compound & space group & system & expt. & theory & result \\
\hline
Hf$_{2}$Sc$_{3}$Sn$_{3}$ & P6$_{3}$/mcm, No. 193 & - & - & DFT-r2SCAN & shear modulus 55 GPa; Young's modulus E 139 GPa \\
C$_{20}$CuHf$_{8}$S$_{16}$Ti$_{24}$ & R$\bar{3}$m, No. 166 & spin-unpolarized & - & DFT-r2SCAN & ρ$_{calc}$ 6.17 g/cm3; cohesive energy of the solid 6.58 eV/atom; electronic DOS g(E$_{F}$) 0.316 per eV per atom \\
Li4MgCd2ZnTe4Br4 & Pmc21 & (140) surface & - & DFT-r2SCAN & surface energy 0.21 J m⁻² \\
MoN$_{3}$TiV & P$\bar{6}$2c, No. 190 & H$_{\mathrm{i}}$ center & - & DFT-r2SCAN & binding energy of a single interstitial H atom -1.05 eV; partial atomic volume of a single added H atom 2.4 Å3; difference in total cell magnetic moment (with minus without one interstitial H atom) 0.00 μB \\
As$_{2}$BaSn & I4/mcm, No. 140 & - & - & r2SCAN+rVV10 & average volume per atom 28.1 Å3/atom \\
Cs2Hg2I4Br2·H2O & Pc & (010) surface & - & r2SCAN+rVV10 & E$_{vac}$ − E$_{VBM}$ 6.59 eV \\
TeZr & I4$_{1}$md, No. 109 & (110)-oriented surface & - & r2SCAN+rVV10 & work function 3.47 eV \\
Co$_{2}$Fe$_{3}$Mn$_{3}$Zr$_{4}$ & R$\bar{3}$m, No. 166 & (11$\bar{2}$0)-oriented surface & - & DFT-r2SCAN & surface energy 2.22 J m⁻² \\
Ti2O3 & Cc & - & Ti2O3 (trigonal, R-3c): density = 4.6 g/cm³ & r2SCAN+U & ρ$_{calc}$ 4.22 g/cm3; formation energy ΔE$_{cp}$ relative to the most competing phases 65 meV per atom \\
GaAl3O6 & R-3 & - & - & DFT-r2SCAN & average volume per atom 9.1 Å3/atom \\
(C$_{16}$H$_{17}$ONSe)(C$_{16}$H$_{17}$O$_{2}$N) & P1, No. 1 & (10$\bar{1}$)-oriented surface & - & r2SCAN+D4 & surface energy 0.12 J m⁻² \\
FMgNSe$_{2}$Y$_{2}$ & P$\bar{1}$, No. 2 & ($\bar{1}$22)-oriented surface & - & DFT-r2SCAN & r2SCAN E$_{ads}$(H$_{2}$, molecular) -0.18 eV \\
NbNi6Al & Pm-3m & - & - & DFT-r2SCAN & net magnetization 0.00 Bohr magnetons per atom \\
BiCs$_{3}$O$_{3}$ & P2$_{1}$3, No. 198 & (110)-oriented surface & - & DFT-r2SCAN & surface energy 0.23 J m⁻² \\
GePt$_{4}$ & Cmmm, No. 65 & (110)-oriented surface & - & DFT-r2SCAN & surface energy 1.50 J m⁻² \\
SnTe$_{2}$ & Pa$\bar{3}$, No. 205 & (211)-oriented surface & - & DFT-r2SCAN & surface energy 0.15 J m⁻² \\
As$_{2}$Ca$_{2}$Mg$_{2}$Se$_{2}$Te$_{3}$Zn$_{4}$ & R3m, No. 160 & - & - & r2SCAN+rVV10 & ρ$_{calc}$ 4.97 g/cm3; formation energy ΔE$_{cp}$ relative to the most competing phases 110 meV per atom; cohesive energy of the solid 3.21 eV/atom \\
BiCuSnO2S & P4/nmm & - & - & rev-vdW-DF2 & average volume per atom 16.8 Å3/atom \\
OsPrSi & I4$_{1}$md, No. 109 & - & - & DFT-r2SCAN & average volume per atom 21.3 Å3/atom \\
MgN$_{4}$Zr$_{3}$ & Pm$\bar{3}$m, No. 221 & wavelength: 633, thickness: 10 & - & r2SCAN, from the optical spectrum & intraband plasma energy ħω_p 6.32 eV \\
AgInO$_{12}$Sr$_{4}$Te$_{2}$ & P$\bar{1}$, No. 2 & - & - & DFT-HSE06 & calculated band gap in the presence of spin-orbit coupling 1.97 eV \\
PbPd$_{5}$ & R$\bar{3}$m, No. 166 & - & - & DFT-r2SCAN & ρ$_{calc}$ 12.63 g/cm3; formation energy ΔE$_{cp}$ relative to the most competing phases 25 meV per atom; cohesive energy of the solid 4.07 eV/atom; electronic DOS g(E$_{F}$) 0.82 per eV per atom \\
AuHfPd & P4/nmm, No. 129 & - & - & DFT-r2SCAN & average volume per atom 17.5 Å3/atom \\
B20 CoSi & P2$_{1}$3, No. 198 & Fe at infinite dilution & - & DFT-r2SCAN & solution energy of Fe on the Si site 0.55 eV; E$_{sol}$(Fe_Si) at the solubility limit 1.25 eV; volume change per Fe atom substituting for Si 3.1 Å3 \\